DFT results

Formula	Space group	System	Functional	Remark	Result
tetragonal LaC2	I4/mmm	B substituting for C, 1 in 16	DFT-PBEsol	-	density of electronic states g(E) within roughly 0.4 eV on either side of the Fermi level 0.312 states/eV per atom
Ti$_4$CrMoN$_6$	C2/m, No. 12	-	DFT (r2SCAN)	-	density of electronic states g(E) within roughly 0.4 eV on either side of the Fermi level 0.356 states/eV per atom; spin polarization near the Fermi level -9.24 %; maximum local spin moment 2.119 μ_B
MnFe$_2$NiB$_2$	Fmm2, No. 42	copper dopant on a manganese site, 1 in 6	DFT-PBEsol	-	density of electronic states g(E) within roughly 0.4 eV on either side of the Fermi level 0.765 states/eV per atom; spin polarization near the Fermi level 2.50 %; total magnetic moment per cell 29.58 μ_B; maximum local spin moment 1.926 μ_B
TaS$_2$	-	chlorine dopant on a sulfur site in a sheet, 1 in 24	DFT-PBE	-	density of electronic states g(E) within roughly 0.4 eV on either side of the Fermi level 0.360 states/eV per atom
LiGa	Fd-3m	neutral Ga vacancy, 32-atom cell	DFT-PBEsol	-	density of electronic states g(E) within roughly 0.4 eV on either side of the Fermi level 0.165 states/eV per atom
SnSi$_3$Ge$_4$	R3m, No. 160	-	GFN1-xTB (tight binding)	-	density of electronic states g(E) within roughly 0.4 eV on either side of the Fermi level 0.083 states/eV per atom
Ni$_2$B	I4/mcm, No. 140	zinc dopant on a nickel site, 1 in 16	DFT (r2SCAN)	-	density of electronic states g(E) within roughly 0.4 eV on either side of the Fermi level 0.519 states/eV per atom
ScBS$_3$	I$\bar{4}$m2, No. 119	beryllium dopant on a boron site, 1 in 5	DFT-PBEsol	doubtful	density of electronic states g(E) within roughly 0.4 eV on either side of the Fermi level 0.287 states/eV per atom
Ti$_2$Cr$_6$CN$_3$	C2, No. 5	-	SCAN	doubtful: the average over energy may be far from the value at the Fermi level itself, and can even change the other way	density of electronic states g(E) within roughly 0.4 eV on either side of the Fermi level 0.856 states/eV per atom
ZrTi$_2$N$_3$	I4/mmm, No. 139	-	BLYP	-	density of electronic states g(E) within roughly 0.4 eV on either side of the Fermi level 0.412 states/eV per atom
LaPt2GeSi	P4/nmm	Ir substituting for Pt (4-fold site), 12.5% Ir	DFT-PBE	-	density of electronic states g(E) within roughly 0.4 eV on either side of the Fermi level 0.519 states/eV per atom
Si8C7Ge	Pm	B substituting for C (site 7 of 7), 7.14% B	DFT (LDA)	-	density of electronic states g(E) within roughly 0.4 eV on either side of the Fermi level 0.040 states/eV per atom
GeSi$_3$	R$\bar{3}$m, No. 166	neutral silicon-on-germanium antisite defect, 32-atom cell	DFT-PBEsol	-	density of electronic states g(E) within roughly 0.4 eV on either side of the Fermi level 0.472 states/eV per atom
TaNbC	P3m1, No. 156	neutral native tantalum interstitial, 27-atom cell	DFT-PBEsol	-	density of electronic states g(E) within roughly 0.4 eV on either side of the Fermi level 0.405 states/eV per atom
HfTaNbC3	Imm2	-	DFT (r2SCAN)	-	density of electronic states g(E) within roughly 0.4 eV on either side of the Fermi level 0.274 states/eV per atom
δ′-Ti$_2$N	I4$_1$/amd, No. 141	phosphorus dopant on a nitrogen site, 1 in 10	DFT (r2SCAN)	-	density of electronic states g(E) within roughly 0.4 eV on either side of the Fermi level 0.474 states/eV per atom
PbGe$_7$	P3m1, No. 156	neutral germanium vacancy (site 2 of 7), 32-atom cell	LAK	doubtful	density of electronic states g(E) within roughly 0.4 eV on either side of the Fermi level 0.218 states/eV per atom
Ga3BP3Sb	Pmm2	-	DFT (r2SCAN)	-	density of electronic states g(E) within roughly 0.4 eV on either side of the Fermi level 0.045 states/eV per atom
Ti$_3$NbC$_2$	Imm2, No. 44	tantalum dopant on a titanium site (site 2 of 3), 8.33% Ta	DFT-PBEsol	-	density of electronic states g(E) within roughly 0.4 eV on either side of the Fermi level 0.632 states/eV per atom
B-phase VO$_2$	-	-	r²SCAN+D3(BJ)-ATM	-	density of electronic states g(E) within roughly 0.4 eV on either side of the Fermi level 0.350 states/eV per atom; spin polarization near the Fermi level 99.98 %; maximum local spin moment 0.952 μ_B
CuZr$_2$Sb$_3$	P$\bar{4}$m2, No. 115	silicon dopant on an antimony site (5-fold site), 16.7% Si	DFT (LDA)	-	density of electronic states g(E) within roughly 0.4 eV on either side of the Fermi level 0.555 states/eV per atom
VW$_2$Ge$_3$Si$_3$	Cm, No. 8	aluminum dopant on a silicon site (next to 2 Ge, 3 Si, 2 V and 3 W), 1 in 9	DFT-PBE	-	density of electronic states g(E) within roughly 0.4 eV on either side of the Fermi level 0.319 states/eV per atom
TiAl3C3	P63/mmc	-	DFT (LDA)	-	density of electronic states g(E) within roughly 0.4 eV on either side of the Fermi level 0.218 states/eV per atom
Si$_2$CGe	P3m1, No. 156	antimony dopant on a germanium site, 1 in 9	DFT-PBE	-	density of electronic states g(E) within roughly 0.4 eV on either side of the Fermi level 0.213 states/eV per atom